First-principles data

hocartite (Ag2FeSnS4), (001) slab, terminated by half a plane of Ag over 2 S, pattern: 2 of 2 that end so by DFT-r2SCAN => local magnetic moment of the topmost Fe atoms 3.30 Bohr magnetons